Calculated properties

ordered Cd0.6Mg0.4S0.2Te0.8 (space group R3m, rhombohedral) / PET-OMAD-S (machine-learned potential) / volume: 31.7 Å³/atom
GeHf2S4Se2 (space group Cm, monoclinic), uniaxially strained by -0.5% along [010] / r2SCAN+rVV10 / volume: 23.3 Å³/atom
TaNi5 (space group F-43m), -2.4% uniaxial strain along [111] / PBEsol / volume: 11.3 Å³/atom
ZrMoC (space group P31m) / WC / volume: 14.0 Å³/atom
ordered Ge0.625Si0.375 (space group Cm, monoclinic), +2% equibiaxial strain in (010) / GFN1-xTB (tight binding) / volume: 24.1 Å³/atom
SbS2 (space group C2/m), +1% biaxial strain in the (001) plane / optB86b-vdW / volume: 23.4 Å³/atom
SrSn2S3 (space group C2/m) / AM05 / volume: 25.1 Å³/atom
Mg5PdZn (space group P4/mmm, tetragonal) / r2SCAN / volume: 19.9 Å³/atom